Computed values

Q: What does r2SCAN give for Al4NiPtRh2 (R-3m) (+1.5% shear, axes [1-100] and [0001])?
A: The avg. NN distance rNN is 2.526 Å, the smallest first-neighbour distance of aluminum is 2.494 Å and the longest Al–X distance (X = first-shell neighbor) is 3.090 Å.

Q: What does r2SCAN give for Al2BaSe4 (I4/m) (at the lattice parameters of BaFe2Se4)?
A: The avg. NN distance rNN is 2.519 Å and the mean distance d_avg of the 4 nearest atoms from the Al site is 2.360 Å.

Task: estimate the r2SCAN result for In5AlAs3Bi3 (P3m1) (-3% uniaxial strain along [11-20], other dimensions held).
Answer: avg. NN distance rNN 2.649 Å, smallest first-neighbour distance of indium 2.626 Å and longest In–X distance (X = first-shell neighbor) 2.899 Å

Q: What does r2SCAN give for ordered Mg0.75Zn0.25S0.25Te0.75 (R3m) (at the lattice parameters of Cd3ZnSTe3)?
A: The avg. NN distance rNN is 2.653 Å and the mean distance d_avg of the 4 nearest atoms from the Mg site is 2.729 Å.

Task: estimate the PBEsol result for Ba2Mg (I4/mmm) (on the lattice of Ba2Al).
Answer: avg. NN distance rNN 3.565 Å and mean distance d_avg of the 8 nearest atoms from the Mg site 3.565 Å

Task: estimate the r2SCAN result for Al3AuCa3Si2 (P-62m) (at the lattice parameters of Ca3NiAl3Si2).
Answer: avg. NN distance rNN 2.758 Å and mean distance d_avg of the 9 nearest atoms from the Au site 2.792 Å

Q: What does r2SCAN give for GeNi (P4/nmm) (ε_biax = -4.5% in the (110) plane, all other strains zero)?
A: The avg. NN distance rNN is 2.238 Å, the smallest first-neighbour distance of nickel is 2.238 Å and the longest Ni–X distance (X = first-shell neighbor) is 2.717 Å.

Task: estimate the r2SCAN result for AgInSn2 (P4/mmm) (+6.75% shear, axes [100] and [001]).
Answer: avg. NN distance rNN 3.079 Å, smallest first-neighbour distance of silver 3.004 Å and longest Ag–X distance (X = first-shell neighbor) 3.305 Å

Task: estimate the r2SCAN result for Al3IrNi2Y3 (P-62m) (at the lattice parameters of Y3IrPd2Al3).
Answer: avg. NN distance rNN 2.769 Å and mean distance d_avg of the 9 nearest atoms from the Ni site 2.890 Å

Q: What does r2SCAN give for ordered Sc0.5Ga0.125Al0.375N (R3m) (at the lattice parameters of Sc4InAl3N8)?
A: The avg. NN distance rNN is 2.169 Å and the mean distance d_avg of the 6 nearest atoms from the Ga site is 2.174 Å.

Task: estimate the r2SCAN result for Ag2Se (Cmcm) (at the lattice parameters of Ag2S).
Answer: avg. NN distance rNN 2.532 Å and mean distance d_avg of the 5 nearest atoms from the Se site 2.562 Å

Task: estimate the r2SCAN result for Ni6WZn (P4/mmm) (ε_biax = +2% in the (001) plane, all other strains zero).
Answer: avg. NN distance rNN 2.528 Å, smallest first-neighbour distance of nickel 2.519 Å and longest Ni–X distance (X = first-shell neighbor) 2.578 Å

Task: estimate the r2SCAN result for AgAsCuO4 (I-4) (+3% shear, axes [100] and [001]).
Answer: avg. NN distance rNN 1.829 Å and longest O–X distance (X = first-shell neighbor) 1.701 Å

Q: What does r2SCAN give for ordered Ru2Ge0.5Si0.5 (P4/mmm) (at the lattice parameters of Pt4GeSi)?
A: The avg. NN distance rNN is 2.470 Å and the mean distance d_avg of the 4 nearest atoms from the Ru site is 2.508 Å.

Q: What does r2SCAN give for BaGaScTe4 (P-42m) (at the lattice parameters of BaAlGaTe4)?
A: The avg. NN distance rNN is 2.792 Å and the mean distance d_avg of the 4 nearest atoms from the Sc site is 2.777 Å.

Task: estimate the r2SCAN result for BaCdGaPd (R3m) (at the lattice parameters of BaPdInGa).
Answer: avg. NN distance rNN 2.892 Å and mean distance d_avg of the 6 nearest atoms from the Cd site 2.829 Å

Q: What does r2SCAN give for CdCo2NNi (P4/mmm) (at the lattice parameters of Co2NiZnN)?
A: The avg. NN distance rNN is 2.020 Å and the mean distance d_avg of the 12 nearest atoms from the Cd site is 2.640 Å.

Q: What does r2SCAN give for CdY2Ag (P4/mmm) (on the lattice of MgY2Ag)?
A: The avg. NN distance rNN is 3.194 Å and the mean distance d_avg of the 14 nearest atoms from the Cd site is 3.457 Å.

Q: What does r2SCAN give for PbSi5Sn2 (P-42m) (at the lattice parameters of Sn2GeSi5)?
A: The avg. NN distance rNN is 2.420 Å and the mean distance d_avg of the 4 nearest atoms from the Pb site is 2.571 Å.

Q: What does HSE06 give for Ba2TlTaO6 (Fm-3m) (+1.6% uniaxial strain along [001], other dimensions held)?
A: The avg. NN distance rNN is 2.207 Å, the smallest first-neighbour distance of oxygen is 1.983 Å and the longest O–X distance (X = first-shell neighbor) is 2.278 Å.

Q: What does r2SCAN give for LaAgSi (I41md) (on the lattice of LaZnSi)?
A: The avg. NN distance rNN is 2.713 Å and the mean distance d_avg of the 3 nearest atoms from the Ag site is 2.461 Å.

Q: What does PBEsol give for V3Zn (Pm-3n) (on the lattice of V3Au)?
A: The avg. NN distance rNN is 2.475 Å and the mean distance d_avg of the 12 nearest atoms from the Zn site is 2.688 Å.

Task: estimate the r2SCAN result for ordered AlP0.25As0.5Sb0.25 (I-4) (at the lattice parameters of Ga4PAs2Sb).
Answer: avg. NN distance rNN 2.439 Å and mean distance d_avg of the 4 nearest atoms from the Al site 2.483 Å

Task: estimate the r2SCAN result for Cu2Pd2Zn (I4/mmm) (at the lattice parameters of Pd2Au2Zn).
Answer: avg. NN distance rNN 2.720 Å and mean distance d_avg of the 12 nearest atoms from the Cu site 2.794 Å